Simulation summary

## HfCu2P2 (P-3m1)
r²SCAN, intrinsic part, bands filled at 300 K results
spin Hall conductivity (r2SCAN): -90 ħ/e S/cm
σSH (r2SCAN, spin ∥ spin current): 42 ħ/e S/cm